DFT results

- O-vacancy complex with 2 N in place of 2 neighboring O, near the interface between amorphous HfO2 and the amorphous In2O3 beneath it, 1.0 Å into the amorphous HfO2 from interface 1: TASK (remark: one site in one model; involves a charge at which two N have bonded as N2 or its anion; the defect moves or rebonds away from this site; includes a wider rearrangement of the stack; an unsure charge correction; its depth differs with its charge; the same calculation in HSE06 missed its lab check) transition level above valence band of amorphous In2O3 (+5/+2) 1.90 eV